DFT results

InGaZnO4 (amorphous, low density, 5.24 g/cm³), O atom (neighbours Ga at 1.92 Å (which has 4 O), Ga at 1.94 Å (4 O), Zn at 2.00 Å (3 O), Zn at 2.34 Å (4 O); 2.68 Å from the defect) at an O vacancy (charge 0; the missing O was bonded to 2 In and 2 Zn; nearest metals In at 1.7 Å, Zn at 1.9 Å, In at 2.1 Å, Zn at 2.1 Å and Ga at 3.4 Å) | DFT-r2SCAN (remark: such values missed their lab check; a learned potential made the glass) | oxygen-17 quadrupolar coupling C_Q: 3.38 MHz | quadrupolar asymmetry: 0.40